Calculated properties

crystal	symmetry	case	method	result
SnSi3	Cmcm	(100) in-plane biaxial strain of -0.75%	PBEsol	mean density of states in a window of roughly ±0.2 eV centred on EF 0.199 states/eV per atom; average in-plane stress (σxx + σyy)/2 (tensile > 0) -0.874 GPa
PbTe2	I4/mcm	-	PBEsol	mean density of states in a window of roughly ±0.2 eV centred on EF 0.195 states/eV per atom; polycrystalline shear modulus in the Voigt-Reuss-Hill approximation 17.09 GPa; isotropic Young's modulus in the Voigt–Reuss–Hill (VRH) scheme 45.50 GPa; single-crystal elastic constant C11 63.02 GPa; single-crystal elastic constant C12 48.83 GPa; single-crystal elastic constant C13 33.26 GPa